DFT results

Crystal  Case  Method  Remark  Result
(V_O + H) near the interface of amorphous SiO2 with overlying monoclinic HfO2(001)  distance to interface 1 = 1.5 Å, in m-HfO2  r²SCAN  one site in one model; the defect moves or rebonds away from this site; not checked against measurements  binding energy with respect to atomic H (positive = exothermic binding), q = +1 → +1 3.12 eV
defect complex of N_O and H near the interface of amorphous Al2O3 on amorphous InGaZnO4  2.5 Å deep in a-InGaZnO4, measured from interface 1  HISS  one site in one model; includes a wider rearrangement of the stack; the passivant doesn't stay bonded at the defect; an unsure charge correction; not checked against measurements  binding energy with respect to atomic H (positive = exothermic binding), q = +4 → +4 2.60 eV; detachment energy of hydrogen as a free atom when the Fermi level lies at the valence band edge of amorphous InGaZnO4 5.89 eV; energy released on binding a free H atom, with the Fermi level at mid-gap of amorphous InGaZnO4 4.11 eV
V_N–H pair near the Si3N4/GaN heterointerface on the polar faces  Ga-face GaN(0001)/Si3N4, interface no. 1, 1.4 Å on the GaN side  r²SCAN  one site in one model; the defect moves or rebonds away from this site; the passivant doesn't stay bonded at the defect; its depth differs with its charge; not checked against measurements  binding energy with respect to atomic H (positive = exothermic binding), q = -1 → -1 2.21 eV; energy released on binding a free H atom with the Fermi level at the bottom of the GaN conduction band 2.54 eV